DFT results

According to GGA-PBEsol, cubic strontium titanate (+4.5% biaxial (001) strain at constant perpendicular cell length) has a lowest optical phonon at the zone centre (negative if imaginary) of -279.2 cm⁻¹.